Computed values

At the r2SCAN-L level, ordered Hf0.2Ti0.8SeTe (#156) shows a D(E) averaged from about 0.4 eV below to about 0.4 eV above EF of 0.463 states/eV per atom.